Calculated properties

With r²SCAN, we obtain for orthorhombic Nb₅Ni [Cmmm] a maximum distance from Ni to its first-shell neighbors of 3.304 Å.
Calculations on orthorhombic Zr₂Ni₂Sn [Cmmm] ((010) biaxial strain, ε = -0.75%) with r²SCAN yield a maximum distance from Ni to its first-shell neighbors of 2.703 Å and an out-of-plane strain ε_⊥ for the (010) orientation of 0.502 %.